Simulation summary

1. Ti4In, (010) film, about 8 Å thick ({001} on the underlying tetragonal axes), with Tl for the outermost In: WC WF 3.5 eV
2. trigonal CaLaAl₂Si₂ (space group No. 164), neutral interstitial Ca (Caᵢ), 24-atom cell: r2SCAN meta-GGA largest displacement of a host atom 0.701 Å
3. monoclinic PdNi₂Sn₄ (space group No. 12): MACE-MPA-0 (machine-learned potential) formation enthalpy -0.3 eV atom⁻¹
4. tetragonal Ba₈AgAs₅ (space group No. 82), neutral Ag-on-As antisite (Ag_As) (site 1 of 2), 28-atom cell: r2SCAN50 maximum atom-resolved spin moment 0.044 μB
5. Ba2Nb2O7 (space group Cmc21), Zr substituting for Nb (6-fold site), 1 in 8: HSE06 hybrid DFT substitutional energy 1.2 eV
6. Rb2TcBr2I4 (space group C2/m): HISS N(E) within ~0.2 eV of EF 0.505 states/eV per atom
7. tetragonal IrCo₂Ni₂Al₅ (space group No. 99): optB86b-vdW+SOC net magnetization 0.1 Bohr magnetons per atom
8. Co3CuAl2 (space group P4mm), (110) surface, 3.9 Å film: HISS (remark: doubtful: it includes the strain energy of another functional's geometry) surface formation energy 1.5 J/m²
9. 1T-ZrTe₂, Ca atom occupying a Zr lattice site (Ca_Zr), 1 in 9: PET-MAD-S 1.6 (machine-learned potential) (remark: doubtful: it includes the strain energy of another functional's geometry) substitutional energy 0.7 eV
10. fluorite-type NiSi₂, vanadium atom occupying a Si lattice site, 6.25% V: HSE06 hybrid DFT N(E) within ~0.4 eV of EF 0.307 states/eV per atom
11. trigonal Sc₆IrTe₂ (space group No. 157), Pb atom occupying an Ir lattice site (Pb_Ir), 1 in 6: r2SCAN meta-GGA unit cell dimension a 7.752 Å, c 3.869 Å, avg. dopant–NN distance (9 neighbors) 2.948 Å, relative change in volume per atom 1.108 %
12. akimotoite (MgSiO₃) (space group No. 148), Be atom occupying a Si lattice site (Be_Si), 1 in 14: MACE-MPA-0 (machine-learned potential) substitutional energy 3.4 eV
13. ZnTe (space group P6422), As substituting for Zn, 1 in 12: DFT (PBEsol) (remark: doubtful: the moment doesn't fit the electron count, so bands are partly filled on this k-mesh) total spin moment ms of the cell 0.778 μB, maximum atom-resolved spin moment 0.257 μB
14. monoclinic VSnS₂Se₂ (space group No. 6): rVV10 formation enthalpy -0.5 eV atom⁻¹
15. Cd5S4Te (space group I-4m2), I substituting for Te, 1 in 5: HSE06 hybrid DFT calculated maximum gap around the Fermi energy 1.488 eV, calculated highest occupied to lowest unoccupied eigenvalue gap 0.000 eV; vs measured: CdS0.8Te0.2 (alloy): optical gap = 2.0 eV (film, direct allowed transition, Tauc plot)
16. MgCo2BiO6 (space group R3), neutral Co vacancy (site 1 of 2), 40-atom cell: PBEsol+U N(E) within ~0.4 eV of EF 0.165 states/eV per atom
17. Nb4V2C3, (10-10) film, about 9 Å thick ({11-20} on the underlying hexagonal axes), with Ta for the outermost Nb: r2SCAN meta-GGA net magnetization 0.2 Bohr magnetons per atom
18. tetragonal CoNi₅ (space group No. 123), (110) face, 3.5 Å film: PBEsol+DMFT maximum PM-phase persistent d-shell moment 1.597 μB, largest instantaneous d-shell moment m_inst 1.847 μB
19. Cu6ZnAl (space group P-6m2): r2SCAN meta-GGA N(E) within ~0.4 eV of EF 0.281 states/eV per atom
20. rhombohedral MgBe₂Zn₂S₅ (space group No. 160): SCAN+rVV10 (remark: doubtful) effective mass of electrons 0.43 m₀
21. orthorhombic V₄C₂Si (space group No. 63), neutral vanadium vacancy (Vac_V) (3-fold site), 42-atom cell, from the pure elements: SOGGA (remark: doubtful: it includes the strain energy of another functional's geometry) defect formation enthalpy ΔHf 3.8 eV
22. tetragonal ScTiAl₆ (space group No. 123), neutral Al vacancy (V_Al) (next to 8 Al, 2 Sc and 2 Ti), 32-atom cell: TM N(E) within ~0.4 eV of EF 0.381 states/eV per atom
23. tetragonal MgRh₄Ge₆ (space group No. 121), (001) face, 4.5 Å film: DFT (PBEsol) WF 4.9 eV
24. tetragonal Cu₃AsSe₄ (space group No. 121), Sb atom occupying a Cu lattice site (Sb_Cu) (site 2 of 2), 1 in 12: DFT (PBEsol) substitutional energy 1.0 eV
25. tetragonal Co₂PtPd (space group No. 123), (110) face, 9.3 Å film: r2SCAN meta-GGA average nearest-neighbor distance 2.604 Å, film thickness measured between the outermost atomic centers 7.731 Å, shortest interatomic contact 2.557 Å
26. rhombohedral Ti₂V₂CN₃ (space group No. 166), O atom occupying a N lattice site (O_N) (next to 6 V), 1 in 12: r2SCAN meta-GGA unit cell dimension a 2.960 Å, c 29.23 Å, avg. dopant–NN distance (6 neighbors) 2.255 Å, relative change in volume per atom 0.647 %
27. tetragonal Nb₅W₄Al (space group No. 123), (101) face, 9.5 Å film: r2SCAN meta-GGA surface formation energy 3.2 J/m²
28. Zr2TiSi2 (space group P4/mbm), (100) surface, 13.6 Å film: DFT-LDA calculated energy gap 0.0 eV
29. hexagonal YRh₄Ga₆ (space group No. 187), Pd atom occupying a Rh lattice site (Pd_Rh) (9-fold site), 1 in 12: PET-OMat-S (machine-learned potential) substitutional energy 0.1 eV
30. FePt₂Au, slab cut parallel to the (11-20) plane, about 8 Å thick: HSE06 hybrid DFT WF 4.7 eV
31. orthorhombic LaTaO₄, In atom occupying a Ta lattice site (In_Ta), 1 in 4: r2SCAN+D3(BJ) total spin moment ms of the cell 2 μB, maximum atom-resolved spin moment 0.769 μB
32. tetragonal Fr₃Bi (space group No. 139): DFT (PBEsol) K0 10 GPa